rhombohedral Sc2Ge3S6 [R3m] by r²SCAN+rVV10 -> density of states within about 0.4 eV of the Fermi energy 0.166 states/eV per atom
tetragonal strontium ruthenium oxide (Sr3Ru2O7) [I4/mmm] by rev-vdW-DF2 -> density of states within about 0.4 eV of the Fermi energy 0.441 states/eV per atom, spin polarization ratio near the Fermi energy -21.55 %, highest spin magnetic moment among all atomic sites 1.318 μ_B
rhombohedral magnesium technetium oxide (MgTc4O8) [R-3m], keeping the MgMn4O8 lattice by DFT-PBEsol -> density of states within about 0.4 eV of the Fermi energy 0.461 states/eV per atom
orthorhombic cobalt nickel silicide (Co2Ni3Si10) [Immm] by DFT-PBE -> density of states within about 0.4 eV of the Fermi energy 0.185 states/eV per atom